Relaxed structures from a DFT study of the reaction H* + H* → H2(g) (recombinative desorption) at two bonded surface atoms (Ga-H and N-H) on otherwise clean GaN(10-10), with one Sc atom in the nearest like top site that isn't bonded to the site

They can include metastable forms and reference structures, such as a clean host or a free molecule. Learned potentials proposed many of the starting structures, and made any amorphous part.

A slab (Ga47H18N48Sc), relaxed in r2SCAN+rVV10 with the first 48 atoms held:
114
Lattice="12.7076 0 0 0 10.3482 0 0 0 22.5" pbc="T T F"
H 0 4.658 6
H 3.177 4.658 6
H 6.354 4.658 6
H 9.531 4.658 6
H 0 9.832 6
H 3.177 9.832 6
H 6.354 9.832 6
H 9.531 9.832 6
H 0 2.281 6.529
H 3.177 2.281 6.529
H 6.354 2.281 6.529
H 9.531 2.281 6.529
H 0 7.455 6.529
H 3.177 7.455 6.529
H 6.354 7.455 6.529
H 9.531 7.455 6.529
Ga 0 0 7.483
Ga 3.177 0 7.483
Ga 6.354 0 7.483
Ga 9.531 0 7.483
N 0 1.949 7.483
N 3.177 1.949 7.483
N 6.354 1.949 7.483
N 9.531 1.949 7.483
Ga 0 5.174 7.483
Ga 3.177 5.174 7.483
Ga 6.354 5.174 7.483
Ga 9.531 5.174 7.483
N 0 7.123 7.483
N 3.177 7.123 7.483
N 6.354 7.123 7.483
N 9.531 7.123 7.483
Ga 1.589 2.587 8.4
Ga 4.765 2.587 8.4
Ga 7.942 2.587 8.4
Ga 11.119 2.587 8.4
N 1.589 4.536 8.4
N 4.765 4.536 8.4
N 7.942 4.536 8.4
N 11.119 4.536 8.4
Ga 1.589 7.761 8.4
Ga 4.765 7.761 8.4
Ga 7.942 7.761 8.4
Ga 11.119 7.761 8.4
N 1.589 9.71 8.4
N 4.765 9.71 8.4
N 7.942 9.71 8.4
N 11.119 9.71 8.4
N 1.593 1.931 10.22
N 4.758 1.928 10.21
N 7.929 1.931 10.224
N 11.128 1.932 10.223
Ga 1.586 5.126 10.241
Ga 4.763 5.136 10.234
Ga 7.945 5.127 10.243
N 1.588 7.091 10.218
N 4.767 7.098 10.222
N 7.942 7.094 10.221
N 11.121 7.093 10.223
Ga 1.587 10.321 10.237
Ga 4.765 10.319 10.238
Ga 7.943 10.317 10.243
Ga 11.12 10.317 10.242
Ga 11.124 5.126 10.252
Ga 0.025 2.588 11.146
Ga 6.322 2.566 11.14
Ga 9.528 2.58 11.099
Ga 0.003 7.749 11.11
Ga 3.171 7.756 11.1
Ga 6.357 7.774 11.096
Ga 9.533 7.762 11.104
N 3.173 9.687 11.145
Ga 3.18 2.579 11.155
N 0.008 4.529 11.177
N 3.186 4.527 11.161
N 6.342 4.513 11.158
N 9.529 4.52 11.17
N 0.002 9.686 11.154
N 6.355 9.704 11.16
N 9.532 9.698 11.163
N 3.227 1.931 12.955
N 6.335 1.926 13.011
N 9.512 1.904 12.993
N 12.679 1.908 12.995
Ga 3.104 5.095 13.029
Ga 6.393 5.13 13.013
N 0.026 7.077 13.018
N 3.155 7.071 13.008
N 6.356 7.072 12.988
N 9.531 7.076 12.995
Ga 3.204 10.342 13.029
Ga 12.677 10.32 13.047
Ga 0.042 5.097 13.107
Ga 9.536 5.132 13.093
Ga 6.36 10.326 13.085
Ga 9.53 10.305 13.088
Ga 7.927 2.721 13.629
Ga 11.101 2.729 13.603
Ga 4.759 7.904 13.591
Ga 7.943 7.902 13.628
Ga 11.127 7.886 13.631
Ga 1.593 7.964 13.642
N 1.604 4.391 13.9
N 4.767 4.508 13.851
N 7.935 4.519 13.899
N 11.128 4.518 13.899
N 4.764 9.682 13.86
N 7.941 9.689 13.893
N 11.118 9.677 13.893
N 1.593 9.776 13.896
Ga 4.762 2.535 13.983
Sc 1.634 2.452 14.128
H 4.773 4.821 14.822
H 4.568 2.166 15.494
